Computed values

Task: estimate the VASP (PBE) result for NV⁻ in strained 3C-SiC (back-site Sn, ε = (−2, +1.5, −2)%).
Answer: spin-Hamiltonian parameter D 1448 MHz, isotropic ¹³C hyperfine coupling constant A<sub>iso</sub> at C1 63.9 MHz and anisotropic component b of the hyperfine interaction with ¹³C at C1 21.5 MHz

Q: What does PBE spin-spin tensor give for the VV⁰ defect in cubic SiC with one tin atom in a back position at a strain of (−2, −0.5, −1.25)%?
A: The spin-Hamiltonian parameter D is 1639 MHz and the zero-field splitting parameter E is 53.8 MHz.

Q: What does VASP (PBE) give for NV⁻ in diamond with cap Si+Si+Si at (+0.3, +0.3, 0)% strain?
A: The spin-Hamiltonian parameter D is 2510 MHz, the zero-field splitting parameter E is 0.710 MHz, the isotropic ¹³C hyperfine coupling constant A<sub>iso</sub> at C1 is 80.6 MHz and the anisotropic component b of the hyperfine interaction with ¹³C at C1 is 26.3 MHz.